First-principles data

At the HSE06 (partly with r2SCAN force constants) + T-matrix and Boltzmann transport level, a Hf dopant on a C site in 4H-silicon carbide (polytype 4H, h site, charge q = +2, relaxed off-site into a configuration resembling Hf_i–V_C, free-carrier scattering omitted, defect density 1e20/cm³) (remark: the same calculation in r2SCAN missed its lab check on dopants that give free carriers; the defect's scattering is probably a little low; from a small supercell, whose images affect the defect strongly) shows a lattice thermal conductivity perpendicular to the c axis at 300 K of 99.3 W/(m K) and a c-axis lattice thermal conductivity κL at 300 K of 93.3 W/(m K).